First-principles data

Zr$_{2}$Bi$_{4}$AgLi$_{3}$O$_{8}$Se$_{4}$ (C222); r²SCAN; energy of formation: -1.75 eV per atom
C2SiGe5 (Pm); r²SCAN+rVV10 (remark: doubtful: it includes the strain energy of another functional's geometry); energy of formation: 0.37 eV per atom
HfTiAsP (P-6m2); LDA (remark: doubtful: it includes the strain energy of another functional's geometry); energy of formation: -1.24 eV per atom
Pt$_{3}$Co (R$\bar{3}$m); MACE-MPA-0 (machine-learned potential); energy of formation: -0.05 eV per atom
NiCo$_{2}$V (R$\bar{3}$m); r²SCAN (remark: doubtful); energy of formation: -0.13 eV per atom
BaVAs2O8 (C2/m); HSE (remark: doubtful: it includes the strain energy of another functional's geometry); energy of formation: -2.03 eV per atom
LaYSn2Sb2O12 (P31m); r²SCAN; energy of formation: -2.37 eV per atom
SnSi$_{4}$CGe$_{4}$ (P1); PET-MAD-S 1.6 (machine-learned potential); energy of formation: 0.12 eV per atom
SnZn$_{2}$Au$_{8}$ (C2/m); mBEEF (remark: doubtful: it includes the strain energy of another functional's geometry); energy of formation: -0.14 eV per atom
HfMoCN (P31m); HSE; energy of formation: -0.51 eV per atom
Ti2Nb4Ni9 (Cm); TM (remark: doubtful: it includes the strain energy of another functional's geometry); energy of formation: -0.17 eV per atom
RhIr$_{2}$ (I4$_{1}$/amd); PET-MAD-S 1.6 (machine-learned potential); energy of formation: -0.01 eV per atom
In2Sb2Se3Te3 (P1), sheet, 1 layer; HSE06+D3(BJ) (remark: doubtful: it includes the strain energy of another functional's geometry); energy of formation: -0.18 eV per atom
Pd$_{4}$BaGe$_{4}$ (I4/m); r²SCAN-L (remark: doubtful: it includes the strain energy of another functional's geometry); energy of formation: -0.46 eV per atom
HfZn3Al3 (R-3m); r²SCAN; energy of formation: -0.15 eV per atom
Mg$_{2}$PtGd$_{5}$La (Amm2); GGA-PBEsol; energy of formation: -0.27 eV per atom
Y$_{12}$SiGeTe$_{6}$Se$_{4}$ (C2/m); HSE; energy of formation: -1.69 eV per atom
V2Pt3Se5Te5 (Cm); rVV10; energy of formation: -0.37 eV per atom
Cu3KRb2AsP (R3m); WC (remark: doubtful: it includes the strain energy of another functional's geometry); energy of formation: -0.25 eV per atom
Zn$_{6}$TiZr$_{5}$ (Cmmm); r²SCAN; energy of formation: -0.30 eV per atom
NbTiO$_{4}$ (I4$_{1}$md); r²SCAN; energy of formation: -3.04 eV per atom
Hf3Ir2RhAl3 (P-62m); r²SCAN; energy of formation: -0.98 eV per atom
NiRu (P3m1); HSE (remark: doubtful: it includes the strain energy of another functional's geometry); energy of formation: 0.25 eV per atom
HfSeH2 (R-3m); GGA-PBEsol (remark: doubtful: it includes the strain energy of another functional's geometry); energy of formation: -0.81 eV per atom